Calculated properties

Within r2SCAN+rVV10, the etch step *Cu + *F → CuF(g) (the Cu is an adatom, and takes F from the terrace) on Cu(100) with a terrace F density of 1.0 per nm² (lateral cell area of 1.01 nm²) is found to have a copper-fluorine distance in the transition-state geometry, for the bond that forms of 2.19 Å, a copper-fluorine distance in the transition-state geometry, for the bond that breaks of 2.25 Å and a lower bound on the imaginary frequency of the first-order saddle point of 120 cm-1.